Computed values

[HISS+SOC] CuAuLa2Ge2 in P-6m2, no. 187: volume = 23 Å³/atom
[HSE] AlRh3 in Pm-3m, no. 221: volume = 14 Å³/atom
[HSE12s+SOC] Ti3Si4C7 in R3m: volume = 11 Å³/atom
[HSE] CdRuSr2O6 in C2/m, no. 12: volume = 13 Å³/atom